DFT results

crystal	case	functional	remark	log10 of the net rate per site in s⁻¹ at 150 °C, ignoring competing reactions	log10 of the net rate per site in s⁻¹ at 250 °C, ignoring competing reactions	log10 of the net rate per site in s⁻¹ at 350 °C, ignoring competing reactions
clean Cu(111) surface	reaction Ru(tmm)(CO)3 → Ru(tmm)(CO)2* + CO* (Ru(tmm)(CO)3 = tricarbonyl(trimethylenemethane)ruthenium) at a full inhibitor layer of pyridine (bound by pyridine → C5H4N* + ½ H2; 4.7 per nm²), 1.48 nm² cell, gas at 10 Pa	transition-state theory on rev-vdW-DF2//r2SCAN+rVV10	not checked against measurements; a higher saddle may lie on the way; a surface atom is drawn up, over an unknown barrier; an unconfirmed saddle; the product can fall back, so it assumes a further step that takes 1 s; with estimated vibrations	-34.2	-30.2	-27.4
amorphous Si3N4 surface with 4.3 NH2 nm⁻² and 4.3 NH nm⁻²	reaction N-H* + Ru(tmm)(CO)3 → N-Ru(CO)3(tmm·H)* (Ru(tmm)(CO)3 = tricarbonyl(trimethylenemethane)ruthenium) at a full inhibitor layer of benzoic acid (bound by PhCOOH + NH2* → C7H5O2* + NH3; 4.3 per nm²), 1.16 nm² cell, gas at 10 Pa	transition-state theory on HSE06-D3(BJ)//r2SCAN+rVV10	not checked against measurements; from a constrained structure, not a true saddle; its edge-sharing tetrahedra may be unusually reactive; one patch of a glass that a learned potential made; the final products' energy is unknown; the slab has a lower form; with estimated vibrations	-58.2	-47.2	-39.7